First-principles data

Within DFT (r2SCAN), BAs (F-43m) with C on 3.12% of the B sites (1.1×10²¹ cm⁻³) (periodic array of neutral dopants, at the undoped r2SCAN lattice, no spin-orbit coupling) (remark: not checked against measurements) is found to have an EF relative to the CB edge (undoped host, equal number of excess electrons, jellium countercharge) of 0.301 eV.